DFT results

substitutional nitrogen (N_O) near the interface in an amorphous SiO2-on-InGaZnO4 stack, both layers amorphous, 1.3 Å deep in the a-InGaZnO4 layer measured from interface 1, bonded to 1 Ga and 2 In; HISS (remark: one site in one model; not converged with the cell's size; the same calculation in HSE06 missed its lab check); effective U for charge state 0 1.37 eV